{"compound": "orthorhombic SnMgAsP", "space_group": "I2₁2₁2₁, #24", "system": "in the MgGeAsP lattice", "method": "LDA", "calculated minimum vertical band gap [eV]": 1.059}
{"compound": "In5As4Sb", "space_group": "Imm2", "method": "MN15", "calculated minimum vertical band gap [eV]": 0.794}